DFT results

When C6H8N3O5Re (space group P-1) (at a pressure of 6 GPa) is calculated with HSE06+D3(BJ), the theoretical VBM–CBM gap is 4.1 eV.